Simulation summary

Task: estimate the r²SCAN+rVV10 with HSE06 band edges result for a Hf(0001) contact on cubic LaAlO3(110) (remark: this method failed a lab check: a barrier's change between two metals on one substrate).
Answer: Schottky barrier Φn 0.316 eV and Schottky barrier Φp 4.55 eV

Q: What does r²SCAN+rVV10 give for LiF(100)/CaZn2P2(10-11), lattice match 2?
A: The work of separation is 0.327 J m⁻², the closest atomic contact across the interface is 2.43 Å and the interface dipole barrier is -0.739 eV.

Task: estimate the r²SCAN+rVV10 with HSE06 band edges result for a Nb(110) contact on BeO(10-10), lattice match 2 (remark: this method failed a lab check: a barrier's change between two metals on one substrate).
Answer: Schottky barrier Φn 4.60 eV and Schottky barrier Φp 4.99 eV

Task: estimate the r²SCAN+rVV10 with HSE06 band edges result for a hexagonal C(0001) contact on rhombohedral MoS2(0001) (remark: this method failed a lab check: a barrier's change between two metals on one substrate).
Answer: Schottky barrier Φn 0.319 eV and Schottky barrier Φp 1.09 eV

Task: estimate the r²SCAN+rVV10 result for the interface between Sn(100) and fluorite-structured CaF2(111).
Answer: metal–substrate distance 2.98 Å

Q: What does r²SCAN+rVV10 give for ScGe(111)/ScSi(111)?
A: The work of separation is 2.73 J m⁻², the closest atomic contact across the interface is 2.50 Å and the ΔΦ (film relative to the substrate) is 0.0499 eV.

Q: What does r²SCAN+rVV10 give for Cmcm ScSi(111) on P-3m1 SnSe2(0001)?
A: The closest atomic contact across the interface is 2.27 Å and the interface dipole barrier is -1.47 eV.

Q: What does r²SCAN+rVV10 with HSE06 band edges give for Fd-3m MgAl2O4(100) on I-4 Cu2ZnSnSe4(001), fit 2?
A: The VBO (film relative to the substrate) is -3.64 eV and the CBO (film relative to the substrate) is 2.87 eV.